Computed values

- (100) W2MoSi6 surface (C2/m, #12), d_slab = 11.8 Å: DFT (PBEsol) WF 4.87 eV
- (110) TiCrH surface (Amm2, #38), d_slab = 8.7 Å: DFT (PBE) (remark: doubtful) WF 3.51 eV
- Nb4S2Te5Se, sheet: WC WF 5.10 eV
- (110) RhCuAl2 surface (P4/mmm, #123), d_slab = 8.4 Å: RPBE WF 4.44 eV
- HfPtGe2 (Pmn21), (010) surface, 11.5 Å film: r2SCAN meta-GGA WF 3.87 eV
- (100) orthorhombic MnCoSi surface, d_slab = 11.4 Å: DFT-LDA WF 3.99 eV
- (10-10) WAl5 surface (P6322, #182), d_slab = 8.4 Å: revPBE WF 3.89 eV
- (110) TiPtSi surface (F-43m, #216), d_slab = 4.2 Å: optB88-vdW WF 4.03 eV